crystal; symmetry; theory; result
(010)-oriented orthorhombic ReMn2B surface; No. 63; r2SCAN meta-GGA; surface energy γ 2.5 J/m2
KInAs4; Fdd2; HSE06 hybrid DFT; calculated E_g (direct) 1.27 eV
tetragonal LiHgAsS4; No. 82; r2SCAN+rVV10; average volume per atom 24 A^3/atom
tetragonal MnFe2GeN; No. 140; r2SCAN meta-GGA; "shear modulus of elasticity 73 GPa; Young's modulus E 184 GPa"